First-principles data

Crystal; Space group; Functional; Result
RbGeH2; C2; r2SCAN+rVV10; "magnitude of the Ge quadrupole coupling constant 54.6 MHz; highest Ge NQR frequency 8.88 MHz"
GePSe; Pnna; r2SCAN+rVV10; "in-plane electron effective mass 0.93 mₑ; electron DOS mass mde 1.0 mₑ; effective conduction band density of states (300 K) 2.7e+19 per cm³; energy offset of the second conduction band from the first 0.16 eV; mh* 0.87 mₑ; hole effective mass parallel to the layers 0.91 mₑ"
ThPo2Cl2; C2/m; r2SCAN+rVV10; "real dielectric function ε1(633 nm) 1.8; imaginary permittivity ε″ at 633 nm 2.7"
PdY7Se5; Cmcm; r2SCAN+rVV10; "average QTAIM atomic volume of Y 17.8 Å^3; average QTAIM atomic volume of Pd 40.4 Å^3; average QTAIM atomic volume of Se 31.0 Å^3"